DFT results

Ca2 Pt4 Zn3 (space group Cmce, #64); r2SCAN; first-neighbor distance r(Pt–Zn) 2.54 Å; first-neighbor distance r(Ca–Pt) 2.95 Å
Mn1 Si2 Ta1 Y2 (space group P4̄m2, #115); r2SCAN; 4d orbital population per Y atom (occupied states) 2.1; band center ε_4d − EF of occupied Y states -1.97 eV; 5d orbital population per Ta atom (occupied states) 4.1; band center ε_5d − EF of occupied Ta states -2.19 eV; 3d orbital population per Mn atom (occupied states) 5.7; band center ε_3d − EF of occupied Mn states -2.46 eV
Au14 Cu1 Sb1 (space group Amm2, #38), recoil-free γ-ray resonance absorption by antimony-121; r2SCAN; Sb isomer shift relative to InSb -2.43 mm/s; eQV_zz(Sb) 3.26 mm/s; electric field gradient Vzz at Sb -7.43 ×10²¹ V/m²; (Vxx − Vyy)/Vzz at the Sb site 0.29
Au4 Mg1 Zn5 (space group C2/m, #12); r2SCAN; average Mg Bader charge 1.63 e; average Au Bader charge -0.93 e; average Zn Bader charge 0.42 e
As2 Ge1 La6 S3 (space group C2/m, #12); r2SCAN+rVV10; La 5d partial density of states at the Fermi level per eV per La atom 0.47; La 4f partial density of states at the Fermi level per eV per La atom 0.076; Ge 4s partial density of states at the Fermi level per eV per Ge atom 0.001; Ge 4p partial density of states at the Fermi level per eV per Ge atom 0.16; As 4s partial density of states at the Fermi level per eV per As atom 0.001; As 4p partial density of states at the Fermi level per eV per As atom 0.070
C₄H₅AgN₂ (space group P2₁/c, #14); r2SCAN+rVV10; ⟨V_Bader⟩(Ag) 27.4 Å3; ⟨V_Bader⟩(C) 8.9 Å3; ⟨V_Bader⟩(N) 12.8 Å3; ⟨V_Bader⟩(H) 5.7 Å3
ZrPdAuZn (space group F-43m); r2SCAN; imaginary part of the interband dielectric function at 3 eV 9.0; imaginary part of the interband dielectric function at 5 eV 11
C₉H₆N₂O₅ (space group P1̄, #2); r2SCAN+rVV10; 2p orbital population per N atom (occupied states) 3.6; barycentre of the filled part of the N 2p band referenced to the valence band edge Ev -5.75 eV
Ti1 V2 W1 (space group F4̄3m, #216); r2SCAN; average volume per atom 15.0 Å³ per atom
B3 Ca5 F1 O9 (space group Cm, #8); r2SCAN; ⟨V_Bader⟩(Ca) 11.9 Å3; ⟨V_Bader⟩(B) 1.6 Å3; ⟨V_Bader⟩(O) 16.1 Å3; ⟨V_Bader⟩(F) 16.8 Å3
N8 Na4 Np1 Ta3 (space group R3̄m, #166); r2SCAN; ⟨V_Bader⟩(Na) 8.2 Å3; ⟨V_Bader⟩(Np) 15.0 Å3; ⟨V_Bader⟩(Ta) 10.2 Å3; ⟨V_Bader⟩(N) 15.2 Å3
O6 Sr3 Te1 (space group R3̄, #148); r2SCAN; in-plane electron effective mass m*ab 0.48 m₀; effective mass of electrons along the crystallographic c axis 0.46 m₀
Cl3 Pb1 (space group Pmmn, #59); HSE06; calculated band gap 0.00 eV
V7Mo (space group R-3m); r2SCAN; bulk elastic modulus 166 GPa
H2 Hf1 O6 P2 (space group P3̄m1, #164); r2SCAN+rVV10; energy above hull (E_hull) 0.0 meV per atom; cohesive energy Ec 5.59 eV atom⁻¹; mass density 4.19 g/cm^3; formation energy with SOC -2.355 eV atom⁻¹
KSb2Se4 (space group P-1); r2SCAN+rVV10; 3p orbital population per K atom (occupied states) 6.0; barycentre of the filled part of the K 3p band referenced to the valence band edge Ev -13.93 eV; 5s orbital population per Sb atom (occupied states) 1.8; barycentre of the filled part of the Sb 5s band referenced to the valence band edge Ev -8.65 eV; 5p orbital population per Sb atom (occupied states) 2.6; 4p orbital population per Se atom (occupied states) 4.5